* c-Si, Te_{Si}–O_{i}, charge +1, spin 1/2, about Cs symmetry, nucleus: Te with 4 Si at 2.58 to 2.68 Å, part of the defect, 2.68 Å from the atom with the most spin: PBEsol on HSE06 geometries (remark: probably depends on the cell's size; the isotropic part lacks core polarization; in a test radical the isotropic part was over 25% off the all-electron value) isotropic ¹²⁵Te hyperfine coupling a -2370 MHz, axial ¹²⁵Te hyperfine coupling b (A∥ = a + 2b) 7.57 MHz